First-principles data

* NiAs-type TiSe (P6_3/mmc), Ca substitutional on Ti, sublattice concentration 1/18: r2SCAN density of states within about 0.4 eV of the Fermi level 0.745 states/eV per atom
* TaVGe (Pnma): r2SCAN density of states within about 0.4 eV of the Fermi level 0.420 states/eV per atom
* NaBa3BiO6 (R-3c), N substitutional on O, sublattice concentration 1/24: r2SCAN+D3(BJ)-ATM substitution energy 5.06 eV
* Ga8Se5S3 (P3m1), Ge substitutional on Ga (site 2 of 8), sublattice concentration 1/24: LDA (remark: doubtful) net spin moment of the cell 0.250 μB, largest spin moment on one atom 0.055 μB
* W2Co2Cu3Ni (Fmmm): HSEsol (remark: doubtful: it relaxed to a cell whose proportions differ from the given one's by over 8%) density of states within about 0.4 eV of the Fermi level 0.591 states/eV per atom
* cubic ZrV2O7 (Pa-3), Fe substitutional on Zr, sublattice concentration 1/4: DD-r2SCANH (remark: doubtful) computed widest gap near the Fermi level 2.901 eV, computed gap between filled and empty levels 2.901 eV; vs experimental value: undoped ZrV2O7 (Pa-3): optical gap = 2.05 eV (ceramic, 298 K, UV-vis absorption)
* Nb5Ga3(101) surface (I4/mcm), 4.5 Å thick layer: r2SCAN mean distance to the nearest neighbour 2.622 Å, distance between the film's outermost nuclei 2.754 Å, shortest distance between two atoms 2.437 Å
* Mg2NiGa8 (P4/mmm), neutral Mg vacancy defect, 33-atom host supercell: r2SCAN density of states within about 0.4 eV of the Fermi level 0.333 states/eV per atom
* Fe4Co3Ni (Pmmm): PBEsol density of states within about 0.4 eV of the Fermi level 0.990 states/eV per atom, spin polarisation near the Fermi level -68.42 %, largest spin moment on one atom 2.743 μB
* MoW3Cr2Pd2N2 (Fmmm): OFR2 (remark: doubtful: it includes the strain energy of another functional's geometry) formation energy -0.10 eV/atom
* MnFe7(100) surface (I4/mmm), 3.9 Å thick layer: PBEsol (remark: doubtful) surface energy 2.83 J/m2
* brownmillerite Ca2Al2O5, Ru substitutional on Al (4-fold site), sublattice concentration 1/8: HSE06 (remark: doubtful) computed widest gap near the Fermi level 2.748 eV
* ZnGa2SiAs4 (I-42m): DD-RSH-CAM computed band gap 1.67 eV
* Hf2Zr2N3 (P-1): r2SCAN+SOC density of states within about 0.4 eV of the Fermi level 0.361 states/eV per atom
* RhO2(110) surface (Pa-3), 5.1 Å thick layer: mBEEF density of states within about 0.2 eV of the Fermi level 0.338 states/eV per atom
* BiO2 (C2/c), (110) surface, 10.7 Å film: PBEsol computed band gap 0.00 eV; vs experimental value: bulk BiO2 (monoclinic, C2/c): optical gap = 2.0 eV (powder, UV-Vis diffuse reflectance)